DFT results

PET-MAD-S 1.6 (machine-learned potential) predicts that ordered Ge5Sn0.5Si1.5C in Cm has a bulk modulus B of 85 GPa.